Simulation summary

compound	space group	method	result
Na3Ce2CrS6	C2/m, monoclinic	DFT-HSE06	computed minimum direct band gap 2.36 eV
La4Bi4O3S8F	I-42m	r2SCAN+rVV10	number of 2p electrons per fluorine atom in filled states 5.4; centroid of the occupied F 2p PDOS (E_F = 0) -7.29 eV